Calculated properties

## ZnBe2Te3 in Cmc21, temperature: 300
Boltzmann equation in PET-MAD, on a structure that the potential relaxed and DFT didn't results
share of the lattice thermal conductivity that is tunnelling between modes at 300 K by the Boltzmann equation in a learned potential: 0.49 %
share of the heat-carrying phonons' scattering that is by four-phonon collisions at 300 K by the Boltzmann equation in a learned potential: 7.2 %
free path beyond which half of the heat is carried at 300 K by the Boltzmann equation in a learned potential: 226.8 nm
lattice thermal conductivity along a at 300 K by the Boltzmann equation in a learned potential: 15.48 W/(m K)
lattice thermal conductivity along b at 300 K by the Boltzmann equation in a learned potential: 17.55 W/(m K)
lattice thermal conductivity along c at 300 K by the Boltzmann equation in a learned potential: 19.78 W/(m K)

## Rb3Au3Zn4 in P21/m, (10-1) surface
r²SCAN results
work function: 2.9 eV

## MgAl2SiN4 in Pc
r²SCAN results
magnetic moment: 0.0 μB per atom

## L12 Pd3Sn
r2SCAN, from the Fermi surface results
mean plasma frequency: 2.21 eV

## Ba3LaAlGeO8 in Pc
r²SCAN results
Debye mean of the sound speeds: 3.05 km/s
highest sound speed in any direction: 5.34 km/s
lowest sound speed in any direction: 2.48 km/s
acoustic impedance of a polycrystal: 28.2 MRayl
least lattice thermal conductivity at 300 K by Cahill's model: 0.83 W/(m K)

## cubic antiperovskite manganese copper nitride
r²SCAN results
density: 6.60 g/cm³
energy above competing phases: 24 meV/atom
cohesive energy: 4.00 eV/atom
states at Fermi level: 0.29 per eV per atom

## MgBeSe2 in I-42d, temperature: 300
Boltzmann equation in PET-MAD, on a structure that the potential relaxed and DFT didn't results
share of the lattice thermal conductivity that is tunnelling between modes at 300 K by the Boltzmann equation in a learned potential: 0.79 %
share of the heat-carrying phonons' scattering that is by four-phonon collisions at 300 K by the Boltzmann equation in a learned potential: 7.2 %
free path beyond which half of the heat is carried at 300 K by the Boltzmann equation in a learned potential: 120.9 nm
lattice thermal conductivity along a at 300 K by the Boltzmann equation in a learned potential: 21.28 W/(m K)
lattice thermal conductivity along b at 300 K by the Boltzmann equation in a learned potential: 21.28 W/(m K)
lattice thermal conductivity along c at 300 K by the Boltzmann equation in a learned potential: 18.53 W/(m K)

## MgGa12O19 in R-3, temperature: 300
r²SCAN results
lattice thermal conductivity along c at 300 K by the Boltzmann equation in r2SCAN: 6.88 W/(m K)